First-principles data

formula, symmetry, method, shear modulus μ [GPa], modulus of elasticity in tension [GPa]
KGaGeSe4, #82, r2SCAN+rVV10, 10, 26
Ba5V3O13, #176, r2SCAN+U, 26, 70
α-sodium aluminate, #166, DFT-r2SCAN, 107, 260
Cu2Ta4O11, C2/c, r2SCAN+U, 49, 135
Co16Al15B, Fm-3m, DFT-r2SCAN, 130, 316
Cs2NaYI6, #14, DFT-r2SCAN, 5, 15
K2Cu3Si4O8Te2, #164, DFT-r2SCAN, 15, 39
BaIr2P2, I4/mmm, r2SCAN+rVV10, 60, 153